{"formula": "step Ta(CH3)Br4* + H* → TaBr4* + CH4* on Al3Ta(110) with Al termination", "xc": "RPBE//rev-vdW-DF2", "remark": "this method puts whole depositions too far uphill", "reaction energy E_rxn, non-interacting separate adsorbates [eV]": -1.66}
{"formula": "amorphous InGaZnO_x (In/Ga/Zn molar ratio 5/1/3)", "case": "O atom (bonded to 3 In and 1 Zn; 2.68 Å from the defect) at an O vacancy holding one H (charge +1; as H on metal; the missing O was bonded to 3 In and 1 Zn; nearest metals Zn at 1.6 Å, In at 2.1 Å, In at 2.6 Å, Zn at 3.0 Å and In at 3.0 Å)", "xc": "LAK on r2SCAN geometries", "remark": "such values missed their lab check; a learned potential made the glass", "¹⁷O quadrupole coupling constant (C_Q) [MHz]": 1.61}
{"formula": "gas-phase dissociative ionization e⁻ + Zn(allyl)2 → Zn(allyl)⁺ + allyl + 2 e⁻", "xc": "CCSD(T)//ωB97X-D3(BJ)", "remark": "not checked against measurements", "thermodynamic threshold (T = 0 K) [eV]": 9.46}
{"formula": "one Sn atom on free-standing pristine monolayer 1T-ZrS2", "xc": "r2SCAN+rVV10", "remark": "not checked against measurements; assumes that the spin changes freely", "through-plane migration barrier across the sheet from the landing site [eV]": 4.08}
{"formula": "amorphous InGaZnO4 with an areal OH density of 6.9 groups/nm²", "case": "reaction O-H* + Si2Cl6 → O-Si(SiCl3)Cl2* + HCl (first ligand exchange; SiCl3 = trichlorosilyl), A = 1.16 nm² per surface cell", "xc": "r2SCAN+rVV10", "remark": "one patch of a glass that a learned potential made", "ZPE(TS) − ZPE(separated reactants) [eV]": 0.01, "zero-point correction to ΔE_rxn, from the separated reactants to the separated products [eV]": -0.09}
{"formula": "MeNH2 adsorbed on bare Ir(111)", "case": "adsorbed without dissociation, 0.98/nm²", "xc": "vdW-DF2", "shortest N_ads–Ir_surf bond distance [Å]": 2.25}
{"formula": "subsurface interstitial O under the Rh(100) surface", "case": "the most weakly bound atom of an adsorbed layer of 10.4 O atoms/nm² (6 per cell), with the others left on the surface, most stable site up to 2.15 Å deep", "xc": "rev-vdW-DF2", "remark": "this method missed its lab check on pure metals; the layer reconstructs the surface, and other reconstructions may be lower", "ΔE relative to on-surface O [eV]": 0.80}
{"formula": "ZnF⁺ + I dissociation pathway of isolated ZnFI⁺", "xc": "ωB97M-V//ωB97X-D3(BJ)", "remark": "not checked against measurements", "reaction energy for dissociation at 0 K [eV]": 2.48}
{"formula": "rutile TiO2 with 1 Al for Ti and 1 V for Ti in 16 formula units", "case": "lowest arrangement found, stress-free, space group Cm, the ideal rutile cell's axes a ≤ b, single domain at 0 K and fixed strain", "xc": "r2SCAN+rVV10 with PBEsol's Born charges and ε∞", "remark": "this method missed its lab check; the cell is polar, so this may be a frozen ferroelectric's response; undoped rutile TiO2 comes out much too soft", "lowest principal static dielectric constant": 116, "intermediate principal component of the diagonalized static dielectric tensor": 160, "largest principal zero-frequency dielectric constant": 189}
{"formula": "Cl substituting for Al at the Σ5 (210)[001] symmetric tilt grain boundary in CsCl-type RuAl", "case": "one solute atom per 1.19 nm²", "xc": "RPBE", "remark": "not checked against measurements", "ΔW_sep per solute atom (Rice-Wang), as-cleaved solute site, negative for embrittlement [eV]": -2.16}
{"formula": "reaction MoOCl(OH)(g) + e⁻ → MoCl(OH)⁺(g) + O(g) + 2e⁻", "xc": "PBE0-D3(BJ)//ωB97X-D3(BJ)", "remark": "not checked against measurements", "thermodynamic threshold (T = 0 K) [eV]": 14.37}
{"formula": "interstitially incorporated Na in amorphous W2C", "case": "seeded in the largest open-volume sites and relaxed, site-averaged", "xc": "RPBE on r2SCAN geometries", "remark": "the same calculation in r2SCAN missed its lab check; a learned potential made the glass; the glass settled further at some sites; single hops understate the barrier to diffusion", "Em of the easiest single hop [eV]": 2.05, "formation energy of the saddle-point configuration of the lowest-barrier hop, with μ_Na = E(bulk Na) [eV]": 4.74}
{"formula": "germanium (Ge)", "sg": "Fd-3m, #227", "case": "undissociated screw dislocation, Burgers vector 1/2⟨110⟩, line along ⟨110⟩, core structure: glide set, reconstructed with a double period, dipole array with cores 20 Å apart", "xc": "dielectric-dependent r2SCAN hybrid on r2SCAN geometries", "remark": "not checked against measurements; an electronic state is unsure", "E/L (core + elastic) [eV/Å]": 0.827}
{"formula": "amorphous In-Ga-Zn oxide (In:Ga:Zn = 1:1:4)", "case": "Zn atom (bonded to 4 O at 1.87 to 2.04 Å), defect-free, quenched sample 3", "xc": "HSE06 on r2SCAN geometries", "remark": "such values missed their lab check; a learned potential made the glass; the sign means little, as η is near 1", "⁶⁷Zn C_Q [MHz]": -20.7}
{"formula": "bare CoSi2(111), ending in a Si-Co-Si trilayer", "case": "surface Si atom (bonded to 3 Co and 3 Si, and to Cl of the adsorbate; level with the adsorbate-free surface's top heavy atom; one of 2 alike) beside reacted BCl3 (split into BCl2 (on Co and Si) and Cl (on Co and Si)), coverage 0.91 per nm²", "xc": "PBEsol ΔSCF on r2SCAN+rVV10 geometries", "remark": "its lab check passed, but had no case like this; other products may be lower", "Si 2p3/2 binding energy (referenced to the Fermi level, calibrated to one measured line) [eV]": 99.50, "EB(Si 2p3/2) − EB(substrate Si 2p3/2) [eV]": -0.07}
{"formula": "sinoite (disilicon dinitride oxide)", "case": "antisite nitrogen on the oxygen sublattice next to an oxygen vacancy defect, charge +1, atom: Si with 4 N at 1.61 to 1.79 Å, 1.6 Å from the defect", "xc": "r2SCAN", "net Bader charge on Si in the ground state [e]": 3.08, "Bader charge difference Δq of Si (defective minus pristine crystal) [e]": -0.05}